Compound  Symmetry  System  Functional  Remark  Result  expt.
ScBiFe2O6  R3  -  MACE-MPA-0 (machine-learned potential)  -  softest optical mode frequency at q = 0 (negative if unstable) 110.8 cm^-1  -
TiOF2  #123  at 1.5 GPa  DFT-PBEsol  -  hole eff. mass (directional harmonic avg.) 0.522 mₑ  -
ZrTiC2  Pmmn  -  DFT (r2SCAN)  -  volume 11.7 Å3/atom  -
AlB2-type CrB2  P6/mmm  at 16 GPa  AM05  -  magnetization M 0.02 μ_B/atom  -
InGaAsP  #8  -1% biaxial strain in the (010) plane  HSE06@PBE  -  theoretical direct gap E_g,dir 0.895 eV  -
Sc2Cl3Br3  R3  -  SevenNet-0+D3(BJ) (machine-learned potential)  -  bulk modulus B_0 12 GPa  -
GeBiInTe4  -  two-dimensional crystal, -0.5% biaxial strain in its plane  DFT (LDA)  doubtful  conduction band minimum below the vacuum level 4.77 eV  -
Ti2Mo2Ge3Si5  #38  -  DFT (r2SCAN)  -  mean density of states in a window of roughly ±0.4 eV centred on E_F 0.418 states/eV per atom  -
VHfCN  P4/mmm  +1% biaxial strain in the (001) plane  DFT-PBE  -  a-axis length 3.188 Å; c lattice constant 4.304 Å; volumetric mass density 9.695 g cm⁻³; mean distance to the closest neighbouring atom 2.152 Å; distance from carbon to the closest atom in its first coordination shell 2.152 Å; maximum distance from C to its first-shell neighbors 2.254 Å  -
Ni  #225  -  DFT-PBEsol  -  N(E_F) 1.647 states/eV per atom; mean Fermi speed 2.949 10⁵ m/s; degree of spin polarisation around E_F -79.83 %; Voigt–Reuss–Hill shear modulus 109.0 GPa; Young's modulus (Voigt–Reuss–Hill average) 282.7 GPa; elastic stiffness c11 320.6 GPa  shear modulus = 78 GPa (approximate), Young's modulus = 207 GPa (bulk), C11 = 248.1 GPa (fcc, 298 K)
HgBe2S3  #186  -  DFT (r2SCAN)  -  hole eff. mass (directional harmonic avg.) 0.636 mₑ  -
Li2PtPdZn4  #166  -2% uniaxial strain along [11-20]  DFT (LDA)  -  mean density of states in a window of roughly ±0.2 eV centred on E_F 0.297 states/eV per atom; strain-induced change in total energy 0.755 meV atom⁻¹; uniaxial stress (+ tensile, − compressive) -0.714 GPa  -
Ge2SbScTe5  #156  +2% uniaxial strain along [1-100]  rev-vdW-DF2  -  hole eff. mass (directional harmonic avg.) 0.142 mₑ; strain-induced change in total energy 1.962 meV atom⁻¹; uniaxial stress (+ tensile, − compressive) 0.996 GPa  -
HfSiC2  #115  -  DFT-PBEsol  without LO-TO splitting  highest optical phonon frequency at Γ 747 cm^-1  -
Pb3HfTi2O9  Cmmm  at 2 GPa  DFT (LDA)  -  volume 12.3 Å3/atom  -
CuCl  #225  -  revPBE  -  theoretical direct gap E_g,dir 1.573 eV  CuCl (zincblende, F-43m): band gap = 3.4 eV